First-principles data

Crystal & System & Theory & Remark & Ru 3d5/2 CLS relative to the substrate component [eV] \\
\hline
clean RuAl(110) & Ru atom (in C14H17Ru; bonded to 8 C, and to 2 Al and Ru of the surface) of reacted Ru(EtCp)2 (split into C14H17Ru (on Al and Ru) and H (on Ru)), coverage 1.00 per nm² & RPBE ΔSCF on r2SCAN+rVV10 geometries & its lab check passed, but had no case like this; other products may be lower; less sure for a transition metal in a compound & 1.30 \\